According to PBEsol, orthorhombic Ti5TaCo6 [Cmmm] has a lowest optical phonon at the zone centre (negative if imaginary) of 95.42 cm⁻¹.

At the MACE-MPA-0 (machine-learned potential) level, tetragonal LaBiO2Te [I4mm] shows a lowest optical phonon at the zone centre (negative if imaginary) of 44.02 cm⁻¹.

At the PET-MAD-S 1.6 (machine-learned potential) level, monoclinic Rb2SnZn2Te4 [C2/m] shows a lowest optical phonon at the zone centre (negative if imaginary) of 41.99 cm⁻¹.

At the PBEsol level, Ca2Pd3 [Cmce] shows a lowest optical phonon at the zone centre (negative if imaginary) of 37.63 cm⁻¹.

At the MACE-MPA-0 (machine-learned potential) level, La2Cu2Ga [Immm] (remark: doubtful: it relaxed to a cell whose proportions differ from the given one's by over 8%) shows a lowest optical phonon at the zone centre (negative if imaginary) of 69.18 cm⁻¹.

At the r2SCAN level, CsHSe [R3m] shows a lowest optical phonon at the zone centre (negative if imaginary) of 57.33 cm⁻¹.

At the MACE-MPA-0 (machine-learned potential) level, RhTaO4 [P2/c] shows a lowest optical phonon at the zone centre (negative if imaginary) of 81.99 cm⁻¹.

At the r2SCAN level, monoclinic PtNi2Cu3 [Cm] shows a lowest optical phonon at the zone centre (negative if imaginary) of 103.3 cm⁻¹.